DFT (PBEsol) run on CsLi2Bi [Pmmn] finished: bulk elastic modulus = 15 GPa
DFT (PBEsol) run on Br1 Cl3 Pd1 Rb2 [Amm2, #38] finished: bulk elastic modulus = 12 GPa
HSE06 hybrid DFT run on Au1 Bi1 Mg1 [P3m1, #156] finished: bulk elastic modulus = 43 GPa
DFT-LDA run on Bi1 Cs1 I6 Pb1 [P312, #149] (remark: doubtful: it relaxed to a cell whose proportions differ from the given one's by over 8%) finished: bulk elastic modulus = 14 GPa
PET-OMat-S (machine-learned potential) run on As2 B5 In1 P4 [P3m1, #156] (remark: doubtful: the cell is unstable against strain in DFT) finished: bulk elastic modulus = 83 GPa
DFT (PBEsol) run on BaAgSi6 [P4/mmm] finished: bulk elastic modulus = 77 GPa
DFT (PBEsol) run on Al2 Co1 Fe1 Mn2 [I4/mmm, #139] finished: bulk elastic modulus = 182 GPa
DFT (PBEsol) run on Y2Ru3Pt [R-3m] finished: bulk elastic modulus = 186 GPa